monoclinic BiSbSSe2 (Cm) was studied in optB86b-vdW, where its directionally averaged hole effective mass (harmonic mean) equals 0.601 m0.
monoclinic BeZn3Se4 (Pm) (biaxial ε∥ = +2.4%, (010) plane) was studied in r2SCAN, where its cell volume per atom equals 22 Å³/atom.